First-principles data

Cs2IrFCl5 (space group I4mm, tetragonal) by r2SCAN meta-GGA -> volume 29.5 Å³/atom
HfZr3S6 (space group C2/m, monoclinic) by r2SCAN meta-GGA -> volume 20.3 Å³/atom
Ag5CuAu2 (space group Pmm2, orthorhombic) by EAM (force field) -> volume 16.4 Å³/atom
Y2CBr2 (space group C2/m, monoclinic) by HSE06+D3 -> volume 24.0 Å³/atom
BaMoSbO6 (space group P312, trigonal) by PET-OMAD-S (machine-learned potential) -> volume 15.8 Å³/atom
In3GaAs2Sb2 (space group Amm2, orthorhombic) by r2SCAN meta-GGA -> volume 30.3 Å³/atom
Ru5Ir4 (space group I4/mmm) by PET-MAD-S 1.6 (machine-learned potential) -> volume 13.9 Å³/atom
InGaP2 (space group Cm, monoclinic) by PET-MAD-S 1.6 (machine-learned potential) -> volume 22.9 Å³/atom
HfAuAl (space group P-62m) by MACE-MPA-0 (machine-learned potential) -> volume 18.3 Å³/atom
CsKSc2Te4 (space group C2/m, monoclinic) by r2SCAN meta-GGA -> volume 34.7 Å³/atom
HfZr5AlAs2 (space group Amm2, orthorhombic) by PET-OMat-S (machine-learned potential) -> volume 20.3 Å³/atom
Hf8Al (space group I4/mmm, tetragonal) by MACE-MPA-0 (machine-learned potential) -> volume 21.4 Å³/atom